compound & space group & system & functional & remark & calculated energy gap [eV] \\
\hline
Ag3Ga2 & P-3m1 & - & PBEsol & - & 0.0 \\
Cd2SiO4 & I-42d & - & HSE06 & - & 3.2 \\
In$_{2}$GaAlP$_{3}$Bi & No. 8 & - & PBEsol & - & 0.0 \\
ThNa$_{2}$Cl$_{6}$ & No. 162 & - & rVV10 & - & 4.5 \\
InAl3P3As & Amm2 & at 2 GPa & LAK & - & 1.5 \\
YLa$_{3}$Te$_{4}$F$_{4}$ & No. 10 & - & HSE06 & - & 1.3 \\
ZnPd$_{2}$MgLa & No. 119 & in the unit cell of SrMgPd$_{2}$Zn & HSE06 & - & 0.0 \\
AgZr$_{6}$P$_{2}$ & No. 189 & - & rMS-RPBEl & - & 0.0 \\
AgZnVSO3 & P1 & - & PBEsol+U & - & 1.7 \\
Co$_{5}$Nb & No. 189 & - & PBEsol+DMFT & - & 0.0 \\
TiCs$_{2}$Br$_{4}$Cl$_{2}$ & No. 139 & - & r²SCAN+D3(BJ)-ATM & - & 1.7 \\
V$_{2}$NbTaC$_{3}$ & No. 160 & - & rev-vdW-DF2 & - & 0.0 \\
PtCa$_{3}$Sr & No. 221 & - & BEEF-vdW & - & 0.0 \\
Ga$_{6}$PtRhLa$_{2}$ & No. 38 & - & HISS & - & 0.0 \\
Ni$_{2}$HfP$_{2}$ & No. 139 & - & HSE06 & - & 0.0 \\
GaIn$_{2}$AsPSb & No. 8 & shear strain of +2.25% between the [100] and [010] directions & HISS & - & 0.9 \\
Mo3Ni & Cmmm & - & HSE06 & - & 0.0 \\
HgCd$_{3}$S$_{2}$Se$_{2}$ & No. 156 & - & DD-RSH-CAM & - & 1.3 \\
Ac2Lu2Te5S & Cm & - & HSE06 & - & 0.7 \\
Sn3Si2 & I41/amd & - & HISS & doubtful & 0.5 \\
Sc$_{2}$CaSrP$_{2}$O$_{2}$ & No. 6 & - & WC & - & 1.4 \\
SnZn$_{2}$GeN$_{4}$ & No. 82 & uniaxial [001] strain of +1% & HSE06 & - & 2.0 \\
Cd$_{3}$CaF$_{4}$Cl$_{4}$ & No. 6 & - & r²SCAN+D3(BJ) & - & 4.0 \\
V$_{6}$Pb$_{2}$BaO$_{18}$ & No. 5 & shear strain of +4.5% between the [001] and [010] directions & HISS & - & 4.7 \\
cubic SrF$_{2}$ & - & shear strain of +3% between the [001] and [110] directions & DD-RSH-CAM & - & 12.9 \\
ZnBr$_{3}$ & No. 5 & - & GAM & - & 2.1 \\
LiAsF$_{6}$ & No. 225 & - & r²SCAN+D3(BJ)-ATM & - & 6.5 \\
ScGaLi$_{2}$O$_{4}$ & No. 10 & - & HSE06 & - & 5.7 \\
AlAg$_{5}$ & No. 123 & uniaxial [100] strain of -0.75% & HSE06 & - & 0.0 \\
Mn$_{2}$CaGe$_{2}$ & No. 69 & - & LDA & - & 0.0 \\
CdK$_{2}$Br$_{2}$Cl$_{2}$ & No. 12 & -2.25% equibiaxial strain in (001) & DD-r²SCANH & - & 6.4 \\
Be$_{2}$SrP$_{2}$ & No. 139 & - & rSCAN & - & 1.0 \\